First-principles data

| crystal | space group | method | cell volume per atom [Å^3/atom] |
|---|---|---|---|
| ZnCd₄STe₄ | R3m, rhombohedral | Stillinger-Weber (force field) | 30.8 |